DFT results

Q: What does PBEsol+DMFT give for Ge₂Mn₂Pr [I4/mmm]?
A: The largest local d moment surviving at long times in the paramagnet is 2.297 Bohr magnetons and the largest instantaneous d-electron local moment is 2.845 Bohr magnetons.